Simulation summary

Q: What does PET-MAD-S 1.6 (machine-learned potential) give for Ti2SiN (space group P63/mmc, hexagonal)?
A: The bulk modulus is 168 GPa.

Q: What does PET-OMAD-S (machine-learned potential) give for NbTi2Mo5 (space group I4/mmm, tetragonal)?
A: The bulk modulus is 197 GPa.

Task: estimate the GGA-PBEsol result for Zn2ScSn (space group P4/mmm, tetragonal).
Answer: bulk modulus 84 GPa

Q: What does MACE-MPA-0 (machine-learned potential) give for Rb2Li2GeO4 (space group C2/m, monoclinic)?
A: The bulk modulus is 62 GPa.

Q: What does PET-OMAD-S (machine-learned potential) give for TaRhPt (space group Imm2, orthorhombic)?
A: The bulk modulus is 254 GPa.

Task: estimate the SevenNet-l3i5 (machine-learned potential) result for LaSc2Cu (space group P4mm, tetragonal).
Answer: bulk modulus 46 GPa

Q: What does SevenNet-0 (machine-learned potential) give for SrNbP2O8 (space group C2/m, monoclinic)?
A: The bulk modulus is 56 GPa.

Task: estimate the WC result for ordered Mg0.8Zn0.2Se (space group I-4m2, tetragonal).
Answer: bulk modulus 53 GPa

Q: What does HSE06 hybrid DFT give for Mg2B2C (space group C2/m) (remark: doubtful)?
A: The bulk modulus is 77 GPa.

Q: What does PET-OMat-S (machine-learned potential) give for Ti4CuInN2 (space group P-6m2, hexagonal)?
A: The bulk modulus is 139 GPa.

Q: What does PET-OMat-S (machine-learned potential) give for NaCaBi (space group F-43m, cubic)?
A: The bulk modulus is 24 GPa.

Q: What does HSE06 hybrid DFT give for NbVPd2 (space group P4/mmm, tetragonal)?
A: The bulk modulus is 212 GPa.

Q: What does PET-OMAD-S (machine-learned potential) give for Y2SbAs (space group P4/mmm)?
A: The bulk modulus is 76 GPa.

Task: estimate the GGA-PBEsol result for BaSr2Mg6N6 (space group P-31m, trigonal).
Answer: bulk modulus 97 GPa

Q: What does MACE-MPA-0 (machine-learned potential) give for Mo2WTiSi4 (space group Pmm2, orthorhombic) (remark: doubtful: it relaxed to a cell whose proportions differ from the given one's by over 8%)?
A: The bulk modulus is 166 GPa.

Q: What does GGA-PBEsol give for Cs2RbPF6 (space group Fm-3m, cubic)?
A: The bulk modulus is 34 GPa.

Q: What does PET-OMat-S (machine-learned potential) give for Mg2ScCu (space group I4/mmm, tetragonal)?
A: The bulk modulus is 53 GPa.

Q: What does GGA-PBEsol give for FePt2Cd (space group P4/mmm, tetragonal)?
A: The bulk modulus is 192 GPa.

Q: What does GGA-PBEsol give for YScAg4 (space group Cmmm)?
A: The bulk modulus is 96 GPa.

Q: What does r2SCAN meta-GGA give for Li2HgGeS2Te2 (space group C2, monoclinic)?
A: The bulk modulus is 35 GPa.

Task: estimate the GGA-PBEsol result for BaCaPBr (space group R3m, rhombohedral).
Answer: bulk modulus 33 GPa

Task: estimate the HSE06 hybrid DFT result for Rh2In3 (space group P-3m1, trigonal).
Answer: bulk modulus 129 GPa

Task: estimate the r2SCAN meta-GGA result for Mn2FeAl3 (space group P4/mmm, tetragonal) (remark: doubtful: it relaxed to a cell whose proportions differ from the given one's by over 8%).
Answer: bulk modulus 69 GPa

Task: estimate the HSE06 hybrid DFT result for CeAg2Ga (space group Fm-3m, cubic).
Answer: bulk modulus 72 GPa

Q: What does GGA-PBEsol give for Ga3PAsSb (space group Cm)?
A: The bulk modulus is 67 GPa.

Task: estimate the SG4 result for CsMg4P2As (space group P4/mmm).
Answer: bulk modulus 30 GPa

Task: estimate the PET-MAD-S 1.6 (machine-learned potential) result for TaV3In2C2 (space group P3m1, trigonal).
Answer: bulk modulus 139 GPa

Q: What does GGA-PBEsol give for Ti3Co2Ga3 (space group P-62m, hexagonal)?
A: The bulk modulus is 152 GPa.

Q: What does GFN1-xTB (tight binding) give for Ga3InP3Sb (space group Amm2, orthorhombic)?
A: The bulk modulus is 70 GPa.

Q: What does HSE06 hybrid DFT give for Zr2Ti3Ir (space group R-3m, rhombohedral)?
A: The bulk modulus is 145 GPa.

Task: estimate the GGA-PBEsol result for Sc3CuGa2AlGe2 (space group Amm2, orthorhombic).
Answer: bulk modulus 98 GPa

Q: What does GGA-PBEsol give for Cu2CdPbS4 (space group I-42m, tetragonal)?
A: The bulk modulus is 68 GPa.